With PBEsol, we obtain for YRu3Ni2 in P6/mmm a calculated density of 9.404 g cm⁻³, an average nearest-neighbor distance of 2.579 Å, an a-axis lattice constant of 5.027 Å, a c-axis length of 4.111 Å and a mean bond length between the Ru site and its 8 nearest neighbours of 2.515 Å.

With r2SCAN+rVV10, we obtain for Ge2H7NS in #9 a calculated density of 2.370 g cm⁻³, an average nearest-neighbor distance of 1.409 Å, an a-axis lattice constant of 6.007 Å, a b-axis lattice constant of 10.81 Å, a c-axis length of 8.566 Å and a conventional unit cell angle β of 90.44 deg.

With PBEsol, we obtain for MgErCu2 in #225 (remark: not the ground state) a calculated density of 7.495 g cm⁻³, an average nearest-neighbor distance of 2.841 Å, an a-axis lattice constant of 6.561 Å and a mean bond length between the Er site and its 8 nearest neighbours of 2.841 Å.

Calculations on SnBe3S3Se in #25 with r2SCAN yield a calculated density of 3.577 g cm⁻³, an average nearest-neighbor distance of 2.229 Å, an a-axis lattice constant of 3.604 Å, a b-axis lattice constant of 3.607 Å, a c-axis length of 11.46 Å and a mean bond length between the Sn site and its 4 nearest neighbours of 2.775 Å.